Simulation summary

At the r2SCAN+rVV10 level, CaMnNH (R$\bar{3}$m) shows a ρ$_{calc}$ of 3.66 g/cm3 and a cohesive energy of 3.92 eV/atom.

At the r2SCAN+U level, MgV2O6 (C222) shows a formation energy per atom of -2.49 eV/atom. In the lab, MgV2O6 (C2/m) shows a formation enthalpy of -2202 kJ/mol (298 K).